First-principles data

short-circuited RuO<sub>2</sub>(100)/Hf<sub>0.5</sub>Zr<sub>0.5</sub>O<sub>2</sub>(001)/RuO<sub>2</sub>(100) capacitor with a polar Pca2_1 film and O-terminated electrodes, 6 cation planes thick, ordered alloy, rutile RuO2 strained to fit the film, abrupt single-domain model, polarization counted from cubic fluorite, polarity named as it started, at the interface that the polarization points away from by r²SCAN+rVV10 (remark: not checked against measurements; the film distorted out of its phase; the film reconstructed here) → areal density of contacts from the film's Hf to the electrode's Ru 6.3 per nm², shortest length of contacts from the film's Hf to the electrode's Ru 3.03 Å, mean length of contacts from the film's Hf to the electrode's Ru 3.18 Å